We ran LAK on r2SCAN geometries on a Zn atom (bonded to 4 O; 3.81 Å from the defect) at interstitial H (charge -1; as H on metal; nearest metals Zn at 1.7 Å, Zn at 1.8 Å, In at 2.6 Å, In at 2.9 Å and Ga at 3.0 Å) in amorphous In-Ga-Zn oxide (In:Ga:Zn = 5:1:6) (remark: such values missed their lab check; a learned potential made the glass; usually not the lowest form at this charge) and found that its ⁶⁷Zn NQCC (C_Q) is -19.6 MHz.
When the reaction Ru(PhEt)(chd)* → Ru(cyclo[CH2CHCHCHCHCH])(PhEt)* + H* on Ru(0001) precovered with 3.8 NH per nm² (1.59 nm² cell, PhEt: ethylbenzene, chd: 1,3-cyclohexadiene) is calculated with harmonic transition-state theory on r2SCAN+rVV10//rev-vdW-DF2 (remark: the same calculation in rev-vdW-DF2 missed its lab check on clean surfaces' barriers; may be too fast, as any rise to the separated fragments isn't counted), the log10 k_fwd (s⁻¹) at 200 °C is 1.6, the log10 k_fwd (s⁻¹) at 300 °C is 3.6 and the log10 k_fwd (s⁻¹) at 400 °C is 5.0.
We ran B2GP-PLYP-D3(BJ)//ωB97X-D3(BJ) on the gas-phase dissociative electron attachment e⁻ + Ru(cod)(CO) → Ru(cod)⁻ + CO (cod: 1,5-cyclooctadiene) (remark: not checked against measurements) and found that its thermochemical reaction threshold ΔE(0 K) is 1.81 eV.
When the reaction 1/2 Cl2(g) → Cl(surface) on initially bare Ag(100), after adsorbing 18.1 Cl per nm² (1.33 nm² cell) is calculated with RPBE//r2SCAN+rVV10 (remark: r2SCAN+rVV10 missed its lab check; a rebuilt layer, which a real surface needn't reach), the mean reaction energy between zero coverage and this coverage is -0.98 eV and the average reaction energy from 12.0 per nm² to this coverage is -0.98 eV.
When OsO₃F⁺ formation from gaseous OsO₃F₂⁺ by neutral loss of F is calculated with ωB97M-V//ωB97X-D3(BJ) (remark: not checked against measurements; the double hybrid and the other functionals disagree), the reaction energy for dissociation at 0 K is 0.38 eV.
We ran HSE06 on r2SCAN geometries on an In atom (neighbours O at 2.17, 2.18, 2.20, 2.20, 2.20 and 2.26 Å; nearest metal Zn at 3.16 Å; 5.67 Å from the defect) at an O vacancy holding one H (charge 0; as H on metal; the missing O was bonded to 2 In and 1 Zn; nearest metals Zn at 1.8 Å, In at 2.1 Å, In at 2.3 Å, In at 3.4 Å and Zn at 3.4 Å) in a-InGaZnO (In:Ga:Zn = 2:1:3) (remark: a learned potential made the glass; it may ionize in a larger cell; this form is never the stable one in HSE06) and found that its s-channel spin population in the atom's projector augmented-wave sphere is 0.003 electrons, its n_p↑ − n_p↓ within the atomic PAW sphere is 0.002 electrons and its d component of the site-projected spin magnetisation (PAW sphere) is 0.001 electrons.
We ran DFT (r2SCAN) on Tc on Hf's site in baddeleyite-type HfO2 (net spin 3 μB at charge 0 and 2 μB at charge -1) (remark: the host also self-traps holes; such energies were too low in their lab check) and found that its vertical emission energy for radiative hole capture at charge state -1 is 2.55 eV and its vertical photoionisation energy for hole release from charge state 0 is 4.09 eV.
We ran r2SCAN+rVV10 on Ag_4 on Si(100)-(2×1) fully terminated by H at one H per dimer atom (most stable 3D or vertical isomer) and found that its minimum Ag-Ag interatomic distance in the cluster is 2.63 Å, its distance to the nearest surface H atom is 2.35 Å, its net Bader charge of the cluster is 0.00 e, its m_s of the cluster (Hirshfeld, net) is 0.0 Bohr magnetons and its E_adh, frozen free-cluster reference (positive = bound) is 2.12 eV.
We ran transition-state theory on PBEsol with r2SCAN+rVV10's prefactor on a single Cu adatom at a B step (with a triangular microfacet), with Si in every second site of its edge, of Cu(111) (remark: the same calculation in r2SCAN+rVV10 missed its lab check on barriers; the added element's arrangement is assumed) and found that its per-path rate constant for adatom hopping on the terrace at 25 °C is 3.6e+10 s⁻¹ and its per-path rate constant for adatom hopping on the terrace at 100 °C is 8.2e+10 s⁻¹.
When a Zn atom (bonded to 3 O at 1.87 to 1.95 Å) in a-InGaZnO (In:Ga:Zn = 1:3:2) (defect-free, melt-quenched sample 3) is calculated with HSE06 on r2SCAN geometries (remark: such values missed their lab check; a learned potential made the glass), the ⁶⁷Zn NQCC (C_Q) is 46.0 MHz.
When an O atom (bonded to 2 In and 1 Zn at 1.91 to 2.14 Å) in reduced-density amorphous InGaZnO₄ (ρ = 5.24 g cm⁻³) (defect-free, melt-quenched sample 6) is calculated with LAK on r2SCAN geometries (remark: such values missed their lab check; a learned potential made the glass), the ¹⁷O quadrupolar coupling constant C_Q is 3.40 MHz.
We ran r2SCAN+rVV10 on r2SCAN geometries on an Al atom inserted into amorphous MgAl₂O₄ (defect charge +3, ensemble average over cells) (remark: not checked against measurements; a learned potential made the glass; a lower path may be missing) and found that its E_m for migration 10 Å away from the lowest-energy site is 3.59 eV.